BaAgBi in P63/mmc, hexagonal / hybrid DFT (HSE06) / computed E_g: 0.00 eV